## SrCrIrO6 (P312, #149), 193Ir Mössbauer resonance
r2SCAN results
quadrupolar splitting for Ir: 1.98 mm/s
main component V_zz of the EFG tensor at Ir: 12.0 ×10²¹ V/m²
η of the EFG at Ir: 0.66

## Mg4Au2Sn (R-3m, #166), 197Au Mössbauer resonance
r2SCAN results
quadrupolar splitting for Au: 0.58 mm/s
main component V_zz of the EFG tensor at Au: 5.48 ×10²¹ V/m²
η of the EFG at Au: 0.00

## Zr2Cu3AuAl2 (P3m1, #156), 197Au Mössbauer resonance
r2SCAN results
quadrupolar splitting for Au: -0.44 mm/s
main component V_zz of the EFG tensor at Au: -4.17 ×10²¹ V/m²
η of the EFG at Au: 0.00

## Sr2AuIn3 (Fmmm, #69), 197Au Mössbauer resonance
r2SCAN results
quadrupolar splitting for Au: 3.61 mm/s
main component V_zz of the EFG tensor at Au: 34.0 ×10²¹ V/m²
η of the EFG at Au: 0.04

## Y2IrPtSi4 (Amm2, #38), 193Ir Mössbauer resonance
r2SCAN results
quadrupolar splitting for Ir: 0.48 mm/s
main component V_zz of the EFG tensor at Ir: 3.05 ×10²¹ V/m²
η of the EFG at Ir: 0.28

## LaPdAu2Zn2 (Cmmm, #65), 197Au Mössbauer resonance
r2SCAN results
quadrupolar splitting for Au: -1.55 mm/s
main component V_zz of the EFG tensor at Au: -14.4 ×10²¹ V/m²
η of the EFG at Au: 0.35

## La2Ni3AuGe4 (P-4m2, #115), 197Au Mössbauer resonance
r2SCAN results
quadrupolar splitting for Au: -0.46 mm/s
main component V_zz of the EFG tensor at Au: -4.37 ×10²¹ V/m²
η of the EFG at Au: 0.00

## Ti3Nb3Au (P-1, #2), 197Au Mössbauer resonance
r2SCAN results
quadrupolar splitting for Au: 1.18 mm/s
main component V_zz of the EFG tensor at Au: 11.0 ×10²¹ V/m²
η of the EFG at Au: 0.27

## TaAuAl2 (P4/mmm, #123), 197Au Mössbauer resonance
r2SCAN results
quadrupolar splitting for Au: 3.09 mm/s
main component V_zz of the EFG tensor at Au: 29.2 ×10²¹ V/m²
η of the EFG at Au: 0.00

## Ba8Pt2AuIn (P2/m), 197Au Mössbauer spectrum
r2SCAN results
quadrupolar splitting for Au: -1.61 mm/s
main component V_zz of the EFG tensor at Au: -14.0 ×10²¹ V/m²
η of the EFG at Au: 0.70

## NaBa3Ir2O9 (P63/mmc, #194), 193Ir Mössbauer resonance
r2SCAN results
quadrupolar splitting for Ir: -2.27 mm/s
main component V_zz of the EFG tensor at Ir: -14.7 ×10²¹ V/m²
η of the EFG at Ir: 0.00

## Mg6IrPt5 (P2/m, #10), 193Ir Mössbauer resonance
r2SCAN results
quadrupolar splitting for Ir: 2.42 mm/s
main component V_zz of the EFG tensor at Ir: 15.6 ×10²¹ V/m²
η of the EFG at Ir: 0.23

## Sr2IrCu (R3m, #160), 193Ir Mössbauer resonance
r2SCAN+rVV10 results
quadrupolar splitting for Ir: 2.27 mm/s
main component V_zz of the EFG tensor at Ir: 14.7 ×10²¹ V/m²
η of the EFG at Ir: 0.00

## SrAu4Te (F-43m, #216), 197Au Mössbauer resonance
r2SCAN results
quadrupolar splitting for Au: -2.93 mm/s
main component V_zz of the EFG tensor at Au: -27.6 ×10²¹ V/m²
η of the EFG at Au: 0.00

## La3Pd3Au2 (P-62m), 197Au Mössbauer spectrum
r2SCAN results
quadrupolar splitting for Au: 3.08 mm/s
main component V_zz of the EFG tensor at Au: 29.0 ×10²¹ V/m²
η of the EFG at Au: 0.00

## CuAg2Au (I4/mmm), 197Au Mössbauer spectrum
r2SCAN results
quadrupolar splitting for Au: 0.12 mm/s

## Ta2RhAu (I4/mmm, #139), 197Au Mössbauer resonance
r2SCAN results
quadrupolar splitting for Au: -1.48 mm/s
main component V_zz of the EFG tensor at Au: -14.0 ×10²¹ V/m²
η of the EFG at Au: 0.00

## Hf3CoIrCuAl3 (P-6, #174), 193Ir Mössbauer resonance
r2SCAN results
quadrupolar splitting for Ir: 6.47 mm/s
main component V_zz of the EFG tensor at Ir: 42.0 ×10²¹ V/m²
η of the EFG at Ir: 0.00

## MoIr2Zn2 (Cmmm, #65), 193Ir Mössbauer resonance
r2SCAN results
quadrupolar splitting for Ir: 2.20 mm/s
main component V_zz of the EFG tensor at Ir: 14.2 ×10²¹ V/m²
η of the EFG at Ir: 0.23

## Co2Ir (Pnma, #62), 193Ir Mössbauer resonance
r2SCAN results
quadrupolar splitting for Ir: 0.46 mm/s
main component V_zz of the EFG tensor at Ir: 2.77 ×10²¹ V/m²
η of the EFG at Ir: 0.70

## Ca4Ag3Au (Pmm2), 197Au Mössbauer spectrum
r2SCAN results
quadrupolar splitting for Au: 1.40 mm/s
main component V_zz of the EFG tensor at Au: 12.2 ×10²¹ V/m²
η of the EFG at Au: 0.73

## BaAuGe (P-6m2, #187), 197Au Mössbauer resonance
r2SCAN results
quadrupolar splitting for Au: 3.15 mm/s
main component V_zz of the EFG tensor at Au: 29.7 ×10²¹ V/m²
η of the EFG at Au: 0.00

## Ca5Ir2Zn5 (C2/m, #12), 193Ir Mössbauer resonance
r2SCAN results
quadrupolar splitting for Ir: 2.41 mm/s
main component V_zz of the EFG tensor at Ir: 15.2 ×10²¹ V/m²
η of the EFG at Ir: 0.42

## Y11Ir4Zn9 (Cmmm), 193Ir Mössbauer spectrum
r2SCAN results
quadrupolar splitting for Ir: 3.16 mm/s
main component V_zz of the EFG tensor at Ir: 19.3 ×10²¹ V/m²
η of the EFG at Ir: 0.62